| Crystal | Symmetry | Case | Method | Static dielectric constant κ |
|---|---|---|---|---|
| Fr$_{2}$NbSeCl$_{5}$ | I4mm | uniaxially strained by +3% along [001] | DFT (PBEsol) | 7 |